L12 Pt$_3$Cu / DFT (PBEsol) / DOS near E$_F$ (about ±0.4 eV): 0.828 states/eV per atom / polycrystalline shear modulus in the Voigt-Reuss-Hill approximation: 83.55 GPa / Young's modulus (Voigt–Reuss–Hill average): 226.5 GPa / mixing energy relative to Cu and Pt in the Fm-3m structure: -108.2 meV/atom / Voigt-Reuss-Hill Poisson ratio ν$_{VRH}$: 0.356 / longitudinal sound speed in the polycrystalline material: 4.429 km/s
Al$_2$Ru$_4$NbTi (space group R-3m), Sn$_\text{Al}$ center, 1 in 8 / DFT (PBE) (remark: doubtful) / DOS near E$_F$ (about ±0.4 eV): 0.378 states/eV per atom
ferrous iodide (space group P-3m1), neutral V$_\text{Fe}$ center, 24-atom cell / optB88-vdW / DOS near E$_F$ (about ±0.4 eV): 1.030 states/eV per atom / spin polarisation in the vicinity of the Fermi level: -20.97 % / total magnetic moment per cell: 3.166 Bohr magnetons / largest local magnetic moment (spin contribution): 3.515 Bohr magnetons
Ti$_3$HfBe$_4$Si$_4$ (space group P2/m), Nb$_\text{Ti}$ center (site 3 of 3), 1 in 6 / DFT (PBEsol) / DOS near E$_F$ (about ±0.4 eV): 0.270 states/eV per atom
MoTiC (space group I-4m2) / r2SCAN meta-GGA / DOS near E$_F$ (about ±0.4 eV): 0.571 states/eV per atom
AlB2-type ZrB2 (space group P6/mmm) / optB88-vdW / DOS near E$_F$ (about ±0.4 eV): 0.097 states/eV per atom
fluorite-type Ga$_2$Pt / DFT (PBEsol) (remark: doubtful) / DOS near E$_F$ (about ±0.4 eV): 0.439 states/eV per atom
Re2AlB2 (space group Cmmm), neutral Al vacancy, 25-atom cell / DFT-LDA / DOS near E$_F$ (about ±0.4 eV): 0.306 states/eV per atom
WTiCN (space group P3m1) / r2SCAN meta-GGA / DOS near E$_F$ (about ±0.4 eV): 0.173 states/eV per atom / spin polarisation in the vicinity of the Fermi level: -8.80 % / largest local magnetic moment (spin contribution): 0.728 Bohr magnetons
ordered Sn$_{0.375}$Ge$_{0.625}$ (space group Amm2) / DFT (PBEsol) / DOS near E$_F$ (about ±0.4 eV): 0.133 states/eV per atom
CrAu7 (space group Fm-3m) / r2SCAN meta-GGA / DOS near E$_F$ (about ±0.4 eV): 0.295 states/eV per atom / spin polarisation in the vicinity of the Fermi level: -4.54 % / largest local magnetic moment (spin contribution): 3.878 Bohr magnetons
VW2N3 (space group R32) / r2SCAN meta-GGA / DOS near E$_F$ (about ±0.4 eV): 0.496 states/eV per atom
Cd$_2$AuAgSb$_2$ (space group P-4m2) / DFT (PBE) (remark: doubtful) / DOS near E$_F$ (about ±0.4 eV): 0.345 states/eV per atom
Ti$_2$CSn MAX phase (space group P6$_3$/mmc), Ta$_\text{Ti}$ center, 25% Ta / rSCAN / DOS near E$_F$ (about ±0.4 eV): 0.467 states/eV per atom
WNbS$_2$Te$_2$ (space group P-6m2), neutral S$_\text{Te}$ center, 24-atom cell / rev-vdW-DF2 (remark: doubtful) / DOS near E$_F$ (about ±0.4 eV): 0.503 states/eV per atom
NbMoSe$_4$ (space group P-6m2), Cl$_\text{Se}$ center (next to 3 Nb), 25% Cl / DFT-LDA (remark: doubtful: the average over energy may be far from the value at the Fermi level itself, and can even change the other way) / DOS near E$_F$ (about ±0.4 eV): 0.032 states/eV per atom
Nb$_2$Hf$_2$C$_2$PN (space group I4/mmm), B$_\text{N}$ center, 1 in 4 / DFT (PBE) / DOS near E$_F$ (about ±0.4 eV): 0.362 states/eV per atom
Sn$_2$VTaS$_8$, isolated sheet / DFT (PBEsol) / DOS near E$_F$ (about ±0.4 eV): 0.343 states/eV per atom / spin polarisation in the vicinity of the Fermi level: 50.36 % / largest local magnetic moment (spin contribution): 1.139 Bohr magnetons / ΔE$_{mix}$ vs. isostructural 2D VSnS$_4$ and 2D TaSnS$_4$: -11.83 meV/atom
CsSrGa4H4 (space group P2/m), neutral C interstitial, 40-atom cell / AM05 / DOS near E$_F$ (about ±0.4 eV): 0.128 states/eV per atom
PbSrLi$_2$N$_2$ (space group Fmmm) / DFT-LDA / DOS near E$_F$ (about ±0.4 eV): 0.158 states/eV per atom
HfNb3C4 (space group R-3m), Y substituting for Hf, 1 in 4 / DFT (PBE) / DOS near E$_F$ (about ±0.4 eV): 0.336 states/eV per atom
In$_3$ScFe$_2$S$_8$ (space group R-3m) / DFT (PBE) / DOS near E$_F$ (about ±0.4 eV): 0.385 states/eV per atom / spin polarisation in the vicinity of the Fermi level: -98.04 % / largest local magnetic moment (spin contribution): 3.178 Bohr magnetons / mixing enthalpy with respect to Fd-3m FeIn$_2$S$_4$ and Fd-3m FeSc$_2$S$_4$: 12.84 meV/atom
PtHfSe$_3$Te (space group P3m1), Zr$_\text{Hf}$ center, 1 in 4 / PBE+D3(BJ) / DOS near E$_F$ (about ±0.4 eV): 0.236 states/eV per atom
W$_4$Ta$_3$ (space group R3), neutral V$_\text{W}$ center (site 2 of 2), 35-atom cell / WC / DOS near E$_F$ (about ±0.4 eV): 0.677 states/eV per atom